DFT results

When the reaction SiHI* → SiH* + I* on Si-terminated IrSi(011) (axes b < a < c) is calculated with optB88-vdW//rev-vdW-DF2 (remark: the same calculation in rev-vdW-DF2 missed its lab check), the barrier height from the adsorbed reactant to the transition state is 0.45 eV. When an O atom (bonded to 3 Ga; 3.01 Å from the defect) at interstitial H (charge +1; as a hydroxyl; nearest metals Ga at 2.4 Å, Ga at 2.5 Å, Ga at 2.5 Å, Ga at 2.7 Å and Ga at 2.8 Å) in amorphous Ga2O3 is calculated with r2SCAN meta-GGA (remark: not checked against measurements; a learned potential made the glass; without the cell's charged background, about 0.2 eV higher per unit of positive charge; with the core hole its sign may differ), the ΔEB(O 1s, initial state) with respect to the pristine-film O average is -0.36 eV and the initial-state ΔBE(O 1s) vs. the same atom without the defect is 0.05 eV. We ran r2SCAN+rVV10 on the reaction O-H* + TiF4 → O-TiF3* + HF (first ligand exchange) on α-cristobalite SiO₂(101) surface with 4.9 single silanol groups/nm² (in-plane supercell area of 1.63 nm²) and found that its highest occupied level of the slab relative to the vacuum level after the reaction and removal of any gaseous product is -8.41 eV, its energy of the slab's lowest unoccupied state relative to the vacuum level after reaction and removal of any gas-phase product is -3.96 eV and its outward dipole moment change Δμ per cell after the reaction step, relative to the surface before it, excluding any gas-phase product is -0.20 e Å. When an O-vacancy defect near the Hf₀.₅Zr₀.₅O₂(100) (orthorhombic)/Al₂O₃ (amorphous) interface (z = 0.0 Å into a-Al₂O₃ (z = 0 at interface 1), bonding neighbors: 2 Al, 1 Hf, 1 Zr) is calculated with HISS (remark: one site in one model; one charge is only metastable; the glass itself may hold the carrier; the same calculation in HSE06 missed its lab check), the E(-1/-2) − Ev, orthorhombic Hf₀.₅Zr₀.₅O₂ is 6.57 eV. When CH₃C(C)CH* on CN-precovered Ru(0001), 2.0 CN nm⁻² (in-plane cell area 1.02 nm²) is calculated with rev-vdW-DF2, the net adsorbate charge (Bader partitioning of the electron density) is -0.72 e, the adsorption-induced work function shift Δφ is -0.55 eV and the maximum harmonic vibrational wavenumber of the adsorbate is 3028 1/cm. We ran r2SCAN+rVV10 on the reaction Cl* + H* → HCl(g) (recombinative desorption; both atoms leave one Si atom) with both atoms from the first of two neighbouring top atoms that aren't dimerised (SiH-Cl and SiH-H) on otherwise H-covered Si(001)-2×1, strained by +3.0% in its plane (2.51 nm² cell) (remark: this method missed its lab check on barriers) and found that its ΔE‡ is 2.75 eV and its reverse activation energy from the adsorbed products is 0.49 eV. When the reaction MoHCp(CO)3(g) → Mo(s) + 1/2 C2H4(g) + 2 C2H2(g) + 3 CO(g) is calculated with RPBE//rev-vdW-DF2 (remark: this method missed its lab check, putting depositions too far uphill), the electronic contribution to the reaction energy is 6.25 eV, the reaction free energy ΔG(T = 200 °C, pi = 1 bar for each gas) is 2.63 eV, the reaction free energy ΔG(T = 300 °C, pi = 1 bar for each gas) is 1.93 eV and the reaction free energy ΔG(T = 400 °C, pi = 1 bar for each gas) is 1.24 eV. We ran scalar-relativistic r2SCAN on the Cr–Cr pair (neutral atoms, isolated) (spin-polarized (unrestricted), lowest state found) and found that its expectation value of S² at a separation of 0.2 Å is 6.01, its expectation value of S² at a separation of 0.25 Å is 0.00, its expectation value of S² at a separation of 0.3 Å is 0.00, its expectation value of S² at a separation of 0.35 Å is 0.00, its expectation value of S² at a separation of 0.4 Å is 2.02 and its expectation value of S² at a separation of 0.45 Å is 2.01. When SiI₃OC(CH₃)(CHC(CH₃)(O)) on CoSi₂(110), mixed Co/Si termination is calculated with detailed balance with unit sticking on optB88-vdW//rev-vdW-DF2 (remark: the same calculation in rev-vdW-DF2 missed its lab check on binding energies; a lower, chelated state may have been missed), the log10 of the thermal desorption rate constant k_des in s⁻¹ at 200 °C is -2.5, the log10 of the thermal desorption rate constant k_des in s⁻¹ at 300 °C is 1.5 and the log10 of the thermal desorption rate constant k_des in s⁻¹ at 400 °C is 4.3. When a near-interface O vacancy in the nitrided SiO₂/4H-SiC system on the polar (0001) and (000-1) faces (defect 0.9 Å deep in amorphous SiO₂ from interface no. 1, nitridated SiO₂ on the Si face of (0001) 4H-SiC, at a site bound to 2 Si) is calculated with HISS (remark: one site in one model; shallow levels aren't counted), the q(EF = E_VBM), 4H-SiC is 2 e and the q at EF = E_CBM (4H-SiC) is 0.00 e. When Cu substituting for W at the coincidence interface of tetragonal WSi2(110) with Ti-terminated TiN(111) (one solute atom per 0.71 nm², matched at 4:9 surface cells, rotated by 0.2°, TiN strained by 1.2% and 0.4%) is calculated with r2SCAN meta-GGA (remark: this method missed its lab check; an idealized interface, with no sites tried inside the TiN; the conductor would break within itself first), the Δ(2γ_int) per solute atom in the Rice-Wang model, solute on the WSi₂ fracture surface (negative = embrittling) is -0.80 eV and the segregation-induced change in W_sep per unit area (solute staying on the WSi₂ fracture surface) is -0.18 J/m2. We ran optB88-vdW//rev-vdW-DF2 on the reaction Rh(MeCp)* → Rh* + (MeCp)* on Rh(211) (remark: this method puts whole depositions too far uphill) and found that its ΔE of reaction with adsorbates at infinite separation is 0.08 eV. We ran PBEsol (partly with r2SCAN force constants) + T-matrix and Boltzmann transport on H at the C position in 4H-SiC (4H polytype, quasi-cubic (k) C site, charge +1, H relaxed off the site, no free-carrier scattering, 1e20 defects/cm³, 300 K, relaxation-time approximation) (remark: the same calculation in r2SCAN missed its lab check on dopants that give free carriers; the defect's scattering is probably a little low; from a small supercell, whose images affect the defect strongly; rough, as an atom is too loosely held to be harmonic) and found that its frequency at which the cumulative κL reaches 50% of its total is 2.6 THz and its MFP at the 50% point of the phonon thermal conductivity accumulation function is 360 nm. When the Fe + Kr system (two neutral atoms in free space) (CM-frame energies, classical scattering off the repulsive wall of the lowest electronic state found) is calculated with scalar-relativistic r2SCAN (remark: not checked against measurements), the momentum-transport cross section for collisions at 100 eV is 3.84 Å², the momentum-transport cross section for collisions at 300 eV is 2.38 Å², the momentum-transport cross section for collisions at 1000 eV is 1.29 Å² and the momentum-transport cross section for collisions at 3000 eV is 0.649 Å². When a Ga atom (neighbours O at 1.86, 1.86 and 1.89 Å; H at 1.57 Å; nearest metal In at 2.97 Å; 1.57 Å from the defect) at an O vacancy holding one H (charge +1; as H on metal; the missing O was bonded to 2 In and 1 Ga; nearest metals Ga at 1.7 Å, In at 2.1 Å, Zn at 3.3 Å, In at 3.4 Å and In at 3.6 Å) in low-density amorphous InGaZnO₄ (4.75 g/cm³) is calculated with r2SCAN meta-GGA (remark: not checked against measurements; a learned potential made the glass; includes a lasting rearrangement of the glass; without the cell's charged background, about 0.2 eV higher per unit of positive charge; with the core hole its sign may differ), the ΔEB(Ga 1s, initial state) with respect to the pristine-film Ga average is 0.01 eV and the initial-state ΔBE(Ga 1s) vs. the same atom without the defect is 0.25 eV. When one Cd atom on free-standing monolayer h-BN with a six-atom hole (one ring) whose 6 rim atoms each carry one H (where it lands) is calculated with r2SCAN+rVV10, the Bader charge of Cd is 0.05 e, the site-projected moment of Cd (Hirshfeld scheme) is 0.00 μB, the N↑ − N↓ is 0 μB, the shortest Cd-H distance is 3.25 angstrom and the shortest Cd-B distance is 3.90 angstrom. We ran r2SCAN+rVV10//rev-vdW-DF2 on SiHCl2 adsorbed on Si-terminated ZrSi2(021) (axes c < a < b) (remark: the same calculation in rev-vdW-DF2 missed its lab check) and found that its formation energy w.r.t. HCl(g) + SiH₄(g) + H₂(g) is -2.86 eV. We ran ωB97M-V//ωB97X-D3(BJ) on gaseous GaFBr2 (name: dibromofluorogallium) and found that its energy of the optimised cation relative to the vertically ionised molecule is -0.54 eV and its energy change of the anion on relaxation from the neutral geometry is -1.29 eV. When AlN (wurtzite), Mg content 8.33% and Ti content 8.33% of cation sites ((0001) growth plane, 0% biaxial strain, disorder represented by a single quasi-random Al₄₀Mg₄Ti₄N₄₈ supercell) is calculated with r2SCAN meta-GGA (remark: not checked against measurements), the low-frequency dielectric constant for E ⊥ c, clamped cell is 8.58 and the ε33^S (static) is 10.94. When Mn at the C position in tantalum carbide TaC (space group Fm3̄m, no. 225) (rich conditions defined by equilibrium with the elemental solids or by vacancy formation energies falling to zero, other intermetallic or compound phases disregarded) is calculated with r2SCAN meta-GGA (remark: not checked against measurements), the solution energy of Mn under Ta-rich conditions, relative to bulk Mn is 4.81 eV and the solution energy of Mn under C-rich conditions, relative to bulk Mn is 5.44 eV. We ran HSE06 (relaxed in HSE06) on one excess H2O in molecular or dissociated (2 OH) form in a-InGaZnO (In/Ga/Zn = 3/2/1) (at a site beside a void where it rests at charge 0 as two hydroxyls, with O bonded to In at 2.11 Å, In at 2.14 Å, and O bonded to Zn at 1.99 Å, In at 2.06 Å) (remark: a learned potential made the glass; not checked against measurements, and a related check on crystals missed; one site in one model) and found that its reaction energy for dissociation of the molecule into two hydroxyls is -0.33 eV. When the solution-phase reaction CH₃C(O)OOH + SiH(SiH₃)₂(SiH₂OH) → CH₃COOH + SiH(SiH₃)₂(OSiH₂OH) (solvent: water) (un-ionized molecules at 1 M in pure water, without explicit solvation) is calculated with LC-ωPBE-D3(BJ)/SMD//B3LYP-D4 (remark: checked against only a few measurements), the ΔG_rxn at 25 °C is -504.2 kJ mol⁻¹. We ran r2SCAN-D4//ωB97X-D3(BJ) on the gas-phase dissociative ionization e⁻ + ZnH(OtBu) → Zn(OtBu)⁺ + H + 2 e⁻ (remark: not checked against measurements) and found that its thermodynamic threshold (T = 0 K) is 11.39 eV. We ran HSE06 hybrid DFT on interstitial C in monoclinic HfO₂ (space group P2₁/c, no. 14) (spin state with total moment 1 μB for defect charge +1 and 0 μB for defect charge 0) and found that its (+1/0) level relative to the valence band maximum is 3.67 eV and its (+1/0) level's depth below the conduction band minimum is 2.05 eV. We ran rev-vdW-DF2 on H2 adsorbed on Ir(111) precovered with 15.5 Zn per nm² (1.03 nm² cell) and found that its net adsorbate charge (Bader partitioning of the electron density) is -0.01 e, its adsorption-induced work function shift Δφ is -0.01 eV and its maximum harmonic vibrational wavenumber of the adsorbate is 4283 1/cm. When Ca-doped tetragonal (P42/nmc) HfO₂ with Ca on 3.12% of cation sites and compensating vacancies on 1.56% of O sites (-2% biaxial strain relative to the polar phase's (111) plane, lowest-energy orientation for this phase, one Hf₃₁CaO₆₃ SQS cell) is calculated with r2SCAN+rVV10 (remark: the tetragonal cell is distorted, and is tetragonal only on average), the crystal volume per cation-sublattice site is 33.84 Å3 and the mean in-plane stress (tensile positive) is 1.5 GPa. We ran RPBE on rescaled r2SCAN geometries on an extra H atom in amorphous Cu50Zr50 (in one cell, at the most stable site, with nearby atoms Zr 2.02, Zr 2.05, Zr 2.07, Zr 2.08 Å away, without zero-point energy) (remark: the same calculation in r2SCAN missed its lab check on diffusion barriers; a learned potential made the glass) and found that its solution energy per atom at the most stable site relative to H₂ gas is -0.69 eV. We ran r2SCAN+rVV10 on one Bi adatom on a free-standing one-layer h-BN sheet with a single B vacancy whose 3 rim atoms are O in place of the host atoms (remark: this method missed its lab check) and found that its adsorption energy at the most stable site, relative to the isolated atom (positive = bound) is 0.21 eV, its transition-state energy for penetration relative to the free atom is 5.95 eV, its energy relative to bulk Bi at its deepest site is 2.34 eV, its energy change on moving one Bi atom from the bulk to the transition state for crossing the sheet is 8.49 eV, its most favourable site energy, adatom on the perfect sheet taken as zero is -0.03 eV and its energy difference between the penetration transition state and an adatom on the pristine sheet, positive if the transition state is higher is 6.12 eV. When dissociation of adsorbed Si₂Cl₆ into 2 adsorbed SiCl₃ on the Si-terminated TaSi₂(101̄2) surface is calculated with RPBE//rev-vdW-DF2 (remark: not checked against measurements), the ΔE of reaction with adsorbates at infinite separation is -0.76 eV. We ran RPBE//rev-vdW-DF2 on surface-bound Mo(HCl)(NH₂) on (001)-oriented, Mo/N-terminated beta-phase Mo₂N (remark: the same calculation in rev-vdW-DF2 missed its lab check; some starts fell apart, so it may be short-lived) and found that its energy of formation from Mo(s), HCl(g), NH₃(g) and H₂(g) is 1.00 eV. When polar orthorhombic (Pca21) ZrO2 with Sr on 6.25% of the cation sites and compensating vacancies on 3.12% of the O sites (stress-free, one quasi-random Zr30Sr2O62 cell) is calculated with HSE06 hybrid DFT (remark: not checked against measurements), the average high-frequency dielectric constant ε∞ is 4.56. We ran ωB97M-V//ωB97X-D3(BJ) on the gas-phase dissociation BMe2(OAc) → BMe(OAc) + CH3 (remark: not checked against measurements) and found that its bond dissociation energy at 0 K is 3.55 eV.